Simulation summary

formula	space group	case	method	remark	result
Cu	Fm-3m	substitutional Sb solute on the Cu site at a coherent (111) twin boundary	r2SCAN	this method missed its lab check	change in fault energy per 1% of sites, estimated for a dilute random solid solution -5.7 mJ/m²
Ge:P (Fd-3m, [P] = 6.8×10²⁰ cm⁻³, 1.56% of Ge sites)	-	periodically repeated neutral dopants, lattice constants fixed at the undoped r2SCAN values, no SOC, L-point conduction band edge	r2SCAN	the same calculation in HSE06 missed its lab check; the band edge that is followed isn't the host's outermost in this method	theoretical E<sub>g</sub>(charged) − E<sub>g</sub>(neutral) for the undoped host with as many extra electrons in jellium -0.007 eV
wurtzite OZn	-	Sn–Mg complex (Sn<sub>Zn</sub>–Mg<sub>Zn</sub>), q = +2	r2SCAN	-	Bader charge of one Zn atom 3.6 Å from the defect center 1.28 e; Bader charge of one Zn atom 3.9 Å from the defect center 1.27 e; 2-atom average of the Zn net atomic charge (Bader) at 4.3 Å from the defect center 1.28 e; Bader charge of one O atom 4.5 Å from the defect center -1.28 e; 2-atom average of the Zn net atomic charge (Bader) at 4.6 Å from the defect center 1.27 e
the gas-phase dissociative electron attachment e⁻ + BOCl → BO + Cl⁻	-	-	r2SCAN-D4//ωB97X-D3(BJ)	not checked against measurements	thermodynamic threshold (T = 0 K) 1.50 eV
the gas-phase dissociative electron attachment e⁻ + InF(OH)2 → InF(OH) + OH⁻	-	-	PBE0-D3(BJ)//ωB97X-D3(BJ)	not checked against measurements	thermodynamic threshold (T = 0 K) 1.73 eV
hydroxylated (-111) surface of monoclinic ZrO<sub>2</sub> with 4.5 bridging OH groups per nm²	-	surface Zr atom (bonded to 6 O, and to Cl of the adsorbate; 1.5 Å below the adsorbate-free surface's top heavy atom) beside intact adsorbed MoO2Cl2, surface coverage 0.75 nm⁻²	r2SCAN+rVV10	a bond of the surface opens	min. Zr-O bond distance 2.03 Å; largest bonded Zr–O distance 2.34 Å; substrate–adsorbate bond distance d(Zr–Cl) 2.89 Å
beta-Si3N4	P63/m	Mg on Si's site next to O on N's site, charge 0, spin 1/2, on the N site with 3 Si at a mean 1.74 Å, about C1 symmetry	DD-PBE0 on HSE06 geometries	-	total magnesium spin population 0.00 electrons; total nitrogen spin population 0.99 electrons; total oxygen spin population 0.00 electrons; total silicon spin population 0.01 electrons
Cu<sub>2</sub>O(100) with a bridging OH density of 5.6 nm⁻², as a model of the native oxide on Cu	-	reaction [C2H5O]* + Ru(tmm)(CO)3 → [C2H5O]Ru(tmm)(CO)2* + CO (Ru(tmm)(CO)3 = tricarbonyl(trimethylenemethane)ruthenium) at a full inhibitor layer of ethanol (bound by EtOH + OH* → C2H5O* + H2O; 5.6 per nm²), 1.43 nm² slab cell, gas phase at 10 Pa	transition-state theory on HSE06-D3(BJ)//r2SCAN+rVV10	not checked against measurements; from a constrained structure, not a true saddle; with estimated vibrations	Arrhenius activation energy for reaction from the adsorbed state (250 °C) 4.43 eV; log10(k/s⁻¹) from the adsorbed state at 250 °C -29.8; log10 γ (γ = reaction probability per collision) at 250 °C -44.3
amorphous MoO<sub>3</sub> with 4.1 × 10¹⁴ OH/cm² (model of Mo native oxide)	-	HfCl4 adsorbed on a full inhibitor layer of (dimethylamino)trimethylsilane (bound by SiMe3(NMe2) + H* → SiC3H9* + C2H7N; 2.7 per nm²), less one molecule per cell,, in-plane cell area 1.46 nm²	transition-state theory on rev-vdW-DF2//r2SCAN+rVV10	not checked against measurements; one patch of a glass that a learned potential made; with estimated vibrations	Arrhenius activation energy of molecular desorption at 250 °C 0.92 eV; log10(k<sub>des</sub>/s⁻¹) for molecular desorption at 150 °C 6.1; log10(k<sub>des</sub>/s⁻¹) for molecular desorption at 250 °C 8.2; log10(k<sub>des</sub>/s⁻¹) for molecular desorption at 350 °C 9.6
HfO<sub>4</sub>Zr	Pc	oxygen divacancy (V<sub>O</sub>–V<sub>O</sub>), polar orthorhombic phase, Hf and Zr in alternate (001) planes, charge -1, spin 1/2, on the O site with 2 Hf and 2 Zr at a mean 2.19 Å and the O site with 2 Hf and 2 Zr at a mean 2.19 Å, about C1 symmetry, nucleus: Zr with 6 O at 2.09 to 2.33 Å, 3.44 Å from the atom with the most spin	r2SCAN on HSE06 geometries	hardly checked against measurements for such a metal; this charge is never the stable one; much of the isotropic part may be the PAW potential's error; the isotropic part is numerically unsure by about 3 MHz; the orbital term is left out, and may be large; the isotropic part lacks core polarization; in a test radical the isotropic part was over 25% off the all-electron value	⁹¹Zr isotropic hyperfine coupling constant 14.1 MHz
TiSi2	Fddd	free-standing 0.41 nm thick (010) film, with a the shortest axis and c the longest, 6 atomic layers, both faces Si-terminated and cut 0.72 Å above the next Ti layer, 300 K, current along [100], by projection on atomic spheres	r2SCAN	partly reconstructed from the ideal cut; very sensitive to the Fermi level	fraction of the ballistic conductance carried by layer 1 from the top (Si) 4.4 %; fraction of the ballistic conductance carried by layer 2 from the top (Ti) 35.6 %; fraction of the ballistic conductance carried by layer 3 from the top (Si) 2.4 %; fraction of the ballistic conductance carried by layer 4 from the top (Si) 3.1 %; fraction of the ballistic conductance carried by layer 5 from the top (Ti) 52.2 %; fraction of the ballistic conductance carried by layer 6 from the top (Si) 2.3 %
Si-N bond-breaking step in wet etching of hydrogen-rich nitride or polysilazane by aqueous OH⁻ (cluster model SiH(NH<sub>2</sub>)<sub>2</sub>-NHSiH<sub>3</sub>)	-	associative pathway, 3 additional explicit waters, etchant concentration 1 mol/L	ωB97M-V/C-PCM//B3LYP-D4	this method missed its lab check; the change with temperature is unreliable; ωB97M-V's Si-N barriers are far below those from measured etch rates	log10 of the reaction rate per bond in 1/s from the Eyring equation at 80 °C with 1 M etchant 2.9